Q: What does r2SCAN+rVV10 give for Ta3AlB8 (P6/mmm) (remark: doubtful: it includes the strain energy of another functional's geometry)?
A: The formation enthalpy is -0.52 eV atom⁻¹.

Task: estimate the MACE-MPA-0 (machine-learned potential) result for BaPd3Ga2 (P6/mmm).
Answer: bulk modulus K 75 GPa

Task: estimate the r2SCAN result for Zr6MoSn (Pm-3).
Answer: density of states within about 0.2 eV of the Fermi energy 1.559 states/eV per atom

Task: estimate the BLYP result for MnCo2Zn4 (R-3m) (on the lattice of MnCo2Al4).
Answer: calculated VBM–CBM gap 0.00 eV

Q: What does r2SCAN give for Hf3TaRh4 (Cm)?
A: The longitudinal sound speed in the polycrystalline material is 4.265 km/s, the transverse acoustic velocity vT in polycrystalline form is 1.746 km/s and the Debye temperature (elastic) is 228.2 K.

Task: estimate the HSE06 result for GeZr2S3Se3 (P3m1) (-1.5% biaxial strain in the (10-10) plane).
Answer: calculated direct band gap 1.404 eV

Task: estimate the r2SCAN result for AlSiP (R3m) (+2.25% biaxial strain in the (11-20) plane, other dimensions held).
Answer: ΔE vs. the undeformed cell 13.97 meV/atom and avg. in-plane stress (+ = tension) 4.657 GPa

Task: estimate the PBE0 result for MgVI4 (R-3m) (+1.2% uniaxial strain along [11-20]) (remark: doubtful: the k-points may have missed a band edge, or a crossing of bands).
Answer: calculated VBM–CBM gap 4.40 eV

Task: estimate the PBEsol result for KLi2AsBr6 (R-3).
Answer: Debye temperature (elastic) 159.6 K

Task: estimate the HSE06 result for Cu2Ga2SeSTe2 (C2).
Answer: formation enthalpy -0.52 eV atom⁻¹

Task: estimate the PET-OMAD-S (machine-learned potential) result for MgHfSb (P4/nmm).
Answer: lowest optical phonon frequency at Γ (imaginary shown as negative) 91.14 cm⁻¹

Q: What does r2SCAN give for Li2InGaSe2Te2 (C2) (remark: without LO-TO splitting)?
A: The ω_max(Γ) is 330 cm⁻¹.